Computed values

Bi5Se5S2 (C2/m); r²SCAN+rVV10; magnetization M: 0.00 μ_B/atom
Sr2La2O5 (Cmce); r²SCAN+rVV10; magnetization M: 0.00 μ_B/atom
shortite Na2Ca2(CO3)3; r²SCAN+rVV10; magnetization M: 0.00 μ_B/atom
Li8Cd3 (R-3m); DFT-r2SCAN; magnetization M: 0.00 μ_B/atom